Computed values

Calculations on Ti2Nb2VFe [C2/m] with r2SCAN meta-GGA yield an average bond length from V to its 12 closest atoms of 2.797 angstrom and an average bond length from Nb to its 12 closest atoms of 2.799 angstrom.